Computed values

1. B3O6Sb (space group C2), ion: Ag, by: interstitial, directions: 1: a search for hops corrected in HSE06 (with a learned potential, which alone relaxed some or all structures) HSE06-calculated migration energy Em of Ag_i along the easiest route 0.584 eV